reaction of [Sr(C3H3O4)(H2O)6]⁺ with H2O in water to give [Sr(C3H2O4)(H2O)7] and H⁺, ligand, in any protonation state: malonate; ωB97M-V/C-PCM//B3LYP-D4 with no outer waters and a literature proton hydration energy (remark: the same calculation in ωB97M-V/SMD missed its lab check); pK_a at 25 °C 6.6
H⁺-releasing reaction of aqueous [Ce(C2O4)2(H2O)4]⁻ to [Ce(C2O4)2(OH)(H2O)2]²⁻ + H2O + H⁺, ligand, in any protonation state: oxalate; ωB97M-V/C-PCM//B3LYP-D4 with no outer waters and a literature proton hydration energy (remark: the same calculation in ωB97M-V/SMD missed its lab check); pK_a at 25 °C 13.3